Calculated properties

Calculations on 1T-PtS2 (space group P-3m1) (+1.5% shear strain between [1-100] and [0001]) with GFN1-xTB (tight binding) yield an energy relative to the unstrained cell of -59.20 meV/atom and a shear stress of 1.731 GPa.
With GGA-PBEsol, we obtain for rhombohedral ZnAlInTiO6 (space group R3, no. 146) a transverse speed of sound in a polycrystal of 3.412 km/s and an elastic Debye temperature of 521.0 K.
As measured, BeO (P63mc) has an electronic permittivity of 3 (optical dielectric constant) and a refractive index of 1.73. As measured, BeO (bromellite, P63mc) has a size of the birefringence of 0.015 (at 589 nm). Calculations on tetragonal beryllium oxide (space group I4/m, no. 87) with r²SCAN yield a lowest optical phonon at the zone centre (negative if imaginary) of 250.3 cm⁻¹, a mean electronic relative permittivity of 2.687, a long-wavelength refractive index (mean over directions) of 1.639 and a birefringence (extraordinary less ordinary index) of 0.013.
Calculations on monoclinic KCdClBr2 (space group P21/m, no. 11) (lattice fixed to that of RbCdClBr2) with LDA yield a theoretical smallest direct gap of 2.728 eV.